Calculated properties

When a Ru atom (in C8H8O2Ru; bonded to 6 C, and to 2 Ru of the surface) of reacted tricarbonyl(1,3-cyclohexadiene)ruthenium (split into C8H8O2Ru (on Ru) and CO (on Ru)) on bare Ru(0001) (coverage 0.99 per nm²) is calculated with PBEsol ΔSCF on r2SCAN+rVV10 geometries (remark: its lab check passed, but had no case like this; other products may be lower; less sure for a transition metal in a compound), the binding energy E_b of the ruthenium 3d5/2 level with respect to the Fermi energy after calibration to one experimental line is 280.06 eV and the Ru 3d5/2 core-level shift with respect to the substrate line is 0.07 eV. We ran PBEsol ΔSCF on r2SCAN+rVV10 geometries on a surface Ru atom (bonded to 6 Al and 4 Ru, and to O of the adsorbate; level with the adsorbate-free surface's top heavy atom; one of 2 alike) beside reacted RuO4 (split into O2Ru (on Al and Ru) and 2 × O (on Al and Ru)) on bare (110) face of RuAl (surface concentration Γ = 1.00 nm⁻²) (remark: its lab check passed, but had no case like this; its calibration, in a metal, may not carry over; other products may be lower) and found that its binding energy E_b of the ruthenium 3d5/2 level with respect to the Fermi energy after calibration to one experimental line is 278.98 eV.